DFT results

| Crystal | Space group | Method | Remark | Result |
|---|---|---|---|---|
| CuRhTiSi₂ | #119 | r2SCAN | - | mean atomic volume 14.0 Å^3/atom |
| Sn₂CdPbSe₄ | #10 | HISS | - | mean atomic volume 26.5 Å^3/atom |
| SnWTiHf | #99 | LDA | - | calculated Eg 0.00 eV |
| PtZrVS₆ | #156 | r2SCAN+D3(BJ) | - | E_form -1.11 eV/atom |
| ordered Mg₀.₅Cd₀.₅Te₀.₇₅S₀.₂₅ | #8 | PBEsol | - | K0 42 GPa |
| Al₇Nb | #225 | r2SCAN | doubtful: two programs disagree under PBEsol | bulk resistivity at room temperature 39.4 micro-ohm cm |
| Co₉Mo₂V | #164 | RPA@PBEsol | doubtful: it includes the strain energy of another functional's geometry | E_form 0.03 eV/atom |
| Cs2H2S | C2/c | evGW0@r2SCAN | - | calculated Eg 4.92 eV |